When ethanol adsorbed on non-crystalline Si3N4 with 4.3 surface NH2 and 4.3 surface NH per square nanometer (1.16 nm² periodic slab model) is calculated with r2SCAN+rVV10 (remark: one patch of a glass that a learned potential made; the slab has a lower form), the closest approach of the molecule's H to any surface N atom is 1.91 angstrom, the closest approach of the molecule's O to any surface H atom is 2.01 angstrom and the Bader charge of the adsorbate is -0.04 e.